compound  case  functional  remark  result
Ti substituting for Si at the Σ5 (310)[001] symmetric tilt grain boundary in fluorite CoSi2  1.12 solute atoms per nm²  PBEsol  not checked against measurements; a lower structure may exist  segregation energy relative to the equivalent site in bulk CoSi2 (negative if bound), most stable site -1.19 eV
m-ZrO2  Cl_O-N_O complex, charge +3, spin 1/2, on the O site with 3 Zr at a mean 2.09 Å and the O site with 3 Zr at a mean 2.09 Å, about C1 symmetry, nucleus: Zr with 7 O at 2.03 to 2.28 Å, 3.1 Å from the atom with the most spin  HSE06  the isotropic part is numerically unsure by about 3 MHz; the isotropic part lacks core polarization  ⁹¹Zr principal hyperfine coupling constant of smallest magnitude -16.1 MHz; ⁹¹Zr principal hyperfine coupling constant of intermediate magnitude -16.5 MHz; ⁹¹Zr principal hyperfine coupling constant of largest magnitude -25.3 MHz
the first transition state in the aqueous cleavage of the Si-O bond of Si(NH2)3-OSiH3 (a cluster model of silicon oxynitride) by HF with HCl  3 further explicit waters, etchant at 1 mol/L, its parts already together, associative path; at this point: Si-F forms  ωB97M-V/SMD//B3LYP-D4  -  Wiberg bond order between the central Si and the leaving O 0.78; intrinsic atomic orbital (IAO) charge on the Si center 1.86 e; net atomic charge of the leaving O from IAO population analysis -1.00 e; forming-bond Si–F Wiberg index 0.08
reaction Ni(tmeda)Cl2* → NiCl2* + tmeda* on Al/Ni-terminated NiAl(110) precovered with 21.9 Ni per nm²  1.64 nm² cell, tmeda: tetramethylethylenediamine  RPBE//rev-vdW-DF2  may include the slab's own magnetism; the program warned about an electronic state; an adsorbed state may be short-lived; the path may rise further; only an estimate, as no saddle converged; may be bound too weakly, as this method favours another spin; the top lies below the separated reactants or products  reaction barrier measured from the adsorbed reactant -0.04 eV